First-principles data

At the r2SCAN meta-GGA level, Sr9Te2Se (C2/m, monoclinic) shows a density of states within about 0.4 eV of the Fermi energy of 0.815 states/eV per atom.
At the MACE-MPA-0 (machine-learned potential) level, Gd3ScS (Pm-3m) shows a longitudinal acoustic velocity (polycrystalline average) of 3.574 km s⁻¹, a polycrystalline transverse sound velocity of 2.016 km s⁻¹ and a Debye temperature from elastic wave velocities of 214.4 K.
According to DFT (PBEsol), MgZnSiS4 (Imma, orthorhombic) has a B_0 of 87 GPa.
According to HISS+SOC, CuIn4AlTe8 (P-42m) (remark: doubtful) has an effective mass of electrons of 0.19 m0.
According to HSE06+D3(BJ), ordered YInSe2.5S0.5 (Cm, monoclinic) has a calculated energy gap of 1.4 eV.
According to r2SCAN meta-GGA, Ba2ZrPdO6 (Fm-3m, cubic) has an atomic volume of 14 Å3/atom.
At the r2SCANh level, indium sulphide (In2S3) (R-3c, rhombohedral) (-2% (11-20) biaxial strain) shows a calculated energy gap of 1.8 eV. Experimentally, unstrained In2S3 (β, I41/amd) has a band gap of 2.0 eV.
At the r2SCAN+D3(BJ) level, Y2OS2 (Cmc21) shows a softest optical mode frequency at q = 0 (negative if unstable) of 107.8 cm-1.
At the DFT (PBEsol) level, Fr2Na3ICl4 (Cm, monoclinic) shows an E_f of -1.8 eV per atom.
At the r2SCAN+rVV10 level, SrMnSn (P4/nmm) shows a frequency of the highest optical mode at Γ in the computed cell of 194.6 cm-1 and a largest single-site spin moment (m_max) of 4.321 μ_B.
At the DFT (PBEsol) level, orthorhombic barium indium oxide (remark: doubtful) shows a static dielectric constant ε_0 of 15.
According to PET-OMat-S (machine-learned potential), TiIr (Pnma, orthorhombic) (remark: without LO-TO splitting) has a highest Γ-point phonon frequency of 309 cm-1.
At the r2SCAN meta-GGA level, LiICl2 (P63/mmc) shows a volumetric mass density of 3.105 g cm⁻³, an average nearest-neighbor distance ⟨d_NN⟩ of 2.597 Å, an a-axis lattice constant of 4.064 Å, a c of 15.31 Å and a ⟨d⟩ from the Li site to its 6 NNs of 2.659 Å.
At the r2SCAN+D3(BJ)-ATM level, RbLi2YCl6 (R-3, rhombohedral) (under an applied pressure of 6 GPa) shows an atomic volume of 23 Å3/atom.
According to MACE-MPA-0 (machine-learned potential), CuMg2AlTe4 (I-42m, tetragonal) has an elastic stiffness coefficient c44 of 21.51 GPa, a frequency of the highest optical mode at Γ in the computed cell of 276.2 cm-1, a Poisson's ratio ν_H in the Hill approximation of 0.338, a longitudinal acoustic velocity (polycrystalline average) of 3.855 km s⁻¹, a polycrystalline transverse sound velocity of 1.905 km s⁻¹ and a Debye temperature from elastic wave velocities of 202.1 K.
According to GW (G0W0@HSE06), stannite Cu2ZnSiTe4 (I-42m) (at 6 GPa) has a calculated E_g (direct) of 1.440 eV. Experiment gives Cu2ZnSiTe4 (tetragonal, I-42m) at ambient pressure a band gap of 1.47 eV.
According to SevenNet-0+D3(BJ) (machine-learned potential), CaZnOTe (P63mc) (remark: without LO-TO splitting) has a highest Γ-point phonon frequency of 508 cm-1.
At the r2SCAN meta-GGA level, CsMgAgS2 (Cmme, orthorhombic) shows a static dielectric constant ε_0 of 9.
According to PET-OMAD-S (machine-learned potential), HfAuAl (F-43m, cubic) has a softest optical mode frequency at q = 0 (negative if unstable) of 162.4 cm-1.
At the HSE06 hybrid DFT level, Sn3Ge3Se2Te4 (Cm, monoclinic) (remark: doubtful: the cell's symmetry or starting geometry may have kept it from a lower structure) shows a calculated E_g (direct) of 0.639 eV.
According to r2SCAN meta-GGA, Au3AlGa2Se6 (C2/m, monoclinic) has an atomic volume of 23 Å3/atom.
At the DSH level, Mg6TiO8 (Fm-3m) shows a calculated energy gap of 7.7 eV.
At the DFT (PBEsol) level, HfNbO4 (I-4m2, tetragonal) (under an applied pressure of 8 GPa) shows an atomic volume of 13 Å3/atom.
According to vdW-DF3-opt1, HfZrNbN3 (P-6m2, hexagonal) has a density of states within about 0.4 eV of the Fermi energy of 0.370 states/eV per atom.